DFT results

Ni(CH2CHCH2)2* → Ni(CH2CHCH2)(CH2CHCH)* + H* on a NiSi(111) slab (Ni/Si-terminated) with a preadsorbed H coverage of 2.6 nm⁻², 1.16 nm² cell | harmonic transition-state theory on r²SCAN+rVV10//rev-vdW-DF2 (remark: the same calculation in rev-vdW-DF2 missed its lab check on clean surfaces' barriers; the layer rearranges into a higher form than its reference, and a lower one may exist; may be too fast, as any rise to the separated fragments isn't counted) | log10(k_f/s⁻¹) at 200 °C: 5.7 | log10(k_f/s⁻¹) at 300 °C: 6.9 | log10(k_f/s⁻¹) at 400 °C: 7.8 | log10 of the reactive sticking coefficient at 300 °C, neglecting site blocking by the layer: 0.0
vanadium-doped 2H-WSe2 (P63/mmc) at a doping concentration of 2.0×10²¹ cm⁻³ (12.5% of W sites), bulk layered crystal, periodic array of neutral dopants, at the undoped r2SCAN+rVV10 lattice, no spin-orbit coupling | LAK on r²SCAN+rVV10 geometries (remark: the same calculation in HSE06 missed its lab check) | calculated energy gap change due to doping, between the band edges of host character: -0.142 eV
wurtzite AlN (P63mc), Hf on Al's site next to a vacancy of N, net spin 0 μB at charge +2 and 1 μB at charge +1 | DFT-r2SCAN (remark: the pair isn't bound at some charges) | configuration coordinate displacement ΔQ for the +2/+1 transition: 1.52 amu^½ Å | ΔR_max between charge states +2 and +1: 0.13 angstrom
amorphous In-Ga oxide (In:Ga = 1:2), In atom (with a share of the trapped electrons; neighbours O at 2.09, 2.12, 2.25 and 2.30 Å; nearest metal In at 2.82 Å; 2.74 Å from the defect) at interstitial H (charge -1; as a hydroxyl; nearest metals Ga at 2.5 Å, Ga at 2.6 Å, In at 2.7 Å, In at 3.2 Å and Ga at 3.2 Å) | LAK ΔSCF on r²SCAN geometries (remark: not checked against measurements; a learned potential made the glass; metals trap two of the electrons, and in HSE06 such forms are almost never as stable as charge +1; without the cell's charged background, about 0.2 eV higher per unit of positive charge) | In 3d chemical shift in binding energy, referenced to the average of all In sites in the defect-free film: -0.60 eV
Zn2SnO4 (P4122), interstitial N | DFT-HSE06 | nearest-neighbor N-O distance (charge state +3): 1.23 angstrom | nearest-neighbor N-O distance (charge state +2): 1.31 angstrom | nearest-neighbor N-O distance (charge state +1): 1.21 angstrom | nearest-neighbor N-O distance (charge state 0): 1.32 angstrom
adsorbate-free Mo(110), C atom (bonded to 3 H and C; one of 2 alike) of intact adsorbed SiH3(NEt2), coverage 0.89 per nm² | r²SCAN on r²SCAN+rVV10 geometries (remark: at best metastable, as a reacted form is lower; the hole is probably overscreened in this small cell; a charge-transfer final state, so the main line may lie higher) | Bader charge on C in the core-hole state, including the charge of the hole: -1.10 e | Bader electrons gained by the adsorbate upon core-hole creation (overestimates the charge transfer): 0.51
amorphous Si3N4 with 4.3 NH2 and 4.3 NH per nm², etch step (*N)3Si(NH2) + HF(g) + HF(g) → (*N)2SiF(NH2) + *NH + HF(g) (HF breaking the Si-N back bond, with a second HF as the proton's relay), at a site where one Si atom starts bonded to N at 1.73, N at 1.73, N at 1.79, N at 1.79 Å, 1.16 nm² cell | r²SCAN+rVV10 (remark: this method missed its lab check on barriers; a higher saddle may lie on the way; its edge-sharing tetrahedra may be unusually reactive; one patch of a glass that a learned potential made; one site of one small amorphous model; the saddle may be that of another motion; the surface is metastable, as it has a lower form) | energy barrier from the adsorbed state: 0.87 eV
Si3H8* → SiH3SiH2SiH2* + H* on the Si-terminated tetragonal MoSi2(112) surface with 1.8 C6H6/nm² preadsorbed, 1.65 nm² cell | optB88-vdW//rev-vdW-DF2 (remark: the same calculation in rev-vdW-DF2 missed its lab check on clean surfaces' barriers; any barrier to entering the layer is left out) | transition-state energy referenced to the vapour-phase reactant: -0.01 eV
baddeleyite (zirconium dioxide), zirconium-site iron, net spin 6 μB at charge +2 and 5 μB at charge +1 | HISS (remark: such values missed their lab check) | Franck–Condon shift d_FC in charge state +2, from the geometry of charge state +1: 1.29 eV | Huang–Rhys factor in charge state +2, starting from the geometry of charge state +1: 32 | 1D effective phonon energy ħΩ, charge +2, +2/+1 CCD: 36 meV | Franck–Condon shift d_FC in charge state +1, from the geometry of charge state +2: 1.39 eV | Huang–Rhys factor in charge state +1, starting from the geometry of charge state +2: 32 | 1D effective phonon energy ħΩ, charge +1, +2/+1 CCD: 39 meV
anatase TiO2 (I41/amd), Sc on Ti's site, charge 0, spin 1/2, about C2v symmetry, nucleus: Sc with 6 O at 2.03 to 2.24 Å, part of the defect, 2.24 Å from the atom with the most spin | r²SCAN on HSE06 geometries (remark: not checked against measurements; a lower, rearranged state exists) | ⁴⁵Sc quadrupolar coupling constant C_Q: -12.5 MHz
gas-phase abstraction Co(Me-amd)2 + OH → Co(CH3NC(CH2)NCH3)(Me-amd) + H2O, Me-amd: N,N'-dimethylacetamidinate | transition-state theory with Eckart tunneling on ωB97M-V//ωB97X-D3(BJ) (remark: not checked against measurements; overstated, as the saddle lies below the reactants) | log10 of the high-pressure-limit rate constant (cm³ molecule⁻¹ s⁻¹) at 100 °C: -9.3 | log10 of the high-pressure-limit rate constant (cm³ molecule⁻¹ s⁻¹) at 200 °C: -9.7 | log10 of the high-pressure-limit rate constant (cm³ molecule⁻¹ s⁻¹) at 300 °C: -10.2 | log10 of the high-pressure-limit rate constant (cm³ molecule⁻¹ s⁻¹) at 400 °C: -10.5
O diffusion along the Σ3 (111)[1-10] symmetric tilt grain boundary in bcc Ta | DFT-PBEsol (remark: the same calculation in r2SCAN missed its lab check) | relative energy of substitutional O, referenced to the most stable O state there: 0.55 eV | energy of O in the interstitial position above its ground-state configuration there: 0.00 eV
amorphous indium gallium oxide with an atomic In:Ga ratio of 2:1, O atom (bonded to 4 In; 3.77 Å from the defect) (the higher in coupling of 2 such) at an O vacancy with one H 4.3 Å away (charge -1; as H on metal; the missing O was bonded to 2 In and 1 Ga; the metals nearest to the vacant site are In at 1.8 Å, In at 2.0 Å, In at 2.2 Å, In at 2.3 Å and In at 3.8 Å) | DFT-r2SCAN (remark: such values missed their lab check; a learned potential made the glass; it may ionize in a larger cell; metals trap two of the electrons, and in HSE06 such forms are almost never as stable as charge +1) | ¹⁷O QCC (C_Q): 1.50 MHz | EFG asymmetry parameter η: 0.78
amorphous gallium zinc oxide with an atomic Ga:Zn ratio of 1:1, Zn atom (bonded to 3 O at 1.90 to 1.94 Å), defect-free, quenched sample 5 | LAK on r²SCAN geometries (remark: such values missed their lab check; a learned potential made the glass) | electric quadrupole interaction constant C_Q(⁶⁷Zn): 50.2 MHz
wet-etch step hydrolysing the Si-H bond of SiH(GeH3)2-H (SiGe cluster model) with water and assisting H3PO4, 3 further explicit waters, etchant at 1 mol/L, direct path with no adduct | PBE0-D3(BJ)/SMD//B3LYP-D4 (remark: this method missed its lab check; the change with temperature is unreliable) | lg(k/s⁻¹) per bond from Eyring theory at 80 °C and c(etchant) = 1 mol/L: -7.6 | lg(k/s⁻¹) per bond from Eyring theory at 160 °C and c(etchant) = 1 mol/L: -5.6
C_i near the SiO2/4H-SiC(0001) and (000-1) interfaces (structure model 3), 0.6 Å into the amorphous SiO2 from interface 2, the C face, (000-1), of 4H-SiC against SiO2, bonded to 1 C + 1 O at charge +2, bonded to 1 C + 1 H + 2 Si at charge -2, Fermi level at the VBM of 4H-SiC, against graphite | DFT-r2SCAN (remark: one site in one model; includes a wider rearrangement of the stack; the defect moves or rebonds away from this site; not converged with the cell's size; not checked against measurements) | defect formation energy E_f for q = +1: 2.31 eV